Computed values

cubic Mg2NiAg(110) surface (space group Fm-3m, cubic), thickness t = 11.1 Å | DFT-PBEsol | electronic DOS in a window of about ±0.2 eV centered on the Fermi energy 0.447 states/eV per atom
tetragonal CeNi2P2 (space group I4/mmm, tetragonal) | DFT-HSE06 | electronic DOS in a window of about ±0.2 eV centered on the Fermi energy 0.315 states/eV per atom
V3Cr (space group P4/mmm) | DFT-PBEsol | electronic DOS in a window of about ±0.2 eV centered on the Fermi energy 1.405 states/eV per atom | ⟨v_F⟩ 3.724 10⁵ m/s
orthorhombic Au2In2Bi (space group Cmc2_1, orthorhombic) | PBEsol+D3(BJ) | electronic DOS in a window of about ±0.2 eV centered on the Fermi energy 0.315 states/eV per atom
monoclinic NiCu2Al2(010) surface (space group Cm, monoclinic), thickness t = 3.5 Å | vdW-DF3-opt2 (remark: doubtful) | electronic DOS in a window of about ±0.2 eV centered on the Fermi energy 0.358 states/eV per atom
trigonal CoNi2Ga6 (space group P-3m1, trigonal) | DFT (LDA) | electronic DOS in a window of about ±0.2 eV centered on the Fermi energy 0.502 states/eV per atom
delta-titanium hydride(111) surface (space group Fm-3m, cubic), thickness t = 15.2 Å | DFT (LDA) (remark: doubtful: the average over energy may be far from the value at the Fermi level itself, and can even change the other way) | electronic DOS in a window of about ±0.2 eV centered on the Fermi energy 0.690 states/eV per atom
tetragonal BaRh4Sn6(001) surface (space group I-42m, tetragonal), thickness t = 4.8 Å | DFT-PBEsol | electronic DOS in a window of about ±0.2 eV centered on the Fermi energy 0.608 states/eV per atom
orthorhombic Co5Cu2(100) surface (space group Immm, orthorhombic), thickness t = 3.7 Å | DFT-PBEsol | electronic DOS in a window of about ±0.2 eV centered on the Fermi energy 1.358 states/eV per atom | spin polarization ratio near the Fermi energy -71.44 % | maximum local spin moment 1.903 Bohr magnetons
orthorhombic Ti2MoAl3(100) surface (space group Cmmm, orthorhombic), thickness t = 4.1 Å | DFT-HSE06 | electronic DOS in a window of about ±0.2 eV centered on the Fermi energy 0.565 states/eV per atom
monoclinic Mg2Au2Ag3(100) surface (space group C2/m, monoclinic), thickness t = 4.4 Å | DFT-r2SCAN | electronic DOS in a window of about ±0.2 eV centered on the Fermi energy 0.305 states/eV per atom
orthorhombic BaIrIn2 (space group Cmcm, orthorhombic) | DFT-PBEsol | electronic DOS in a window of about ±0.2 eV centered on the Fermi energy 0.472 states/eV per atom
orthorhombic Pd2Ni(110) surface (space group Immm, orthorhombic), thickness t = 10.8 Å | SOGGA | electronic DOS in a window of about ±0.2 eV centered on the Fermi energy 1.661 states/eV per atom | spin polarization ratio near the Fermi energy -76.83 % | maximum local spin moment 0.948 Bohr magnetons
Rh4Pt5, (110) film, about 12 Å thick ({100} on the underlying cubic axes), with Pd for the outermost Pt | DFT-r2SCAN | electronic DOS in a window of about ±0.2 eV centered on the Fermi energy 1.856 states/eV per atom
V2MoS6 (space group C2/m) | r2SCAN+D3(BJ) | electronic DOS in a window of about ±0.2 eV centered on the Fermi energy 0.365 states/eV per atom
trigonal ordered Ba0.5Sr0.5(10-10) surface (space group P-3m1, trigonal), thickness t = 11.0 Å | DFT (LDA) (remark: doubtful) | electronic DOS in a window of about ±0.2 eV centered on the Fermi energy 1.888 states/eV per atom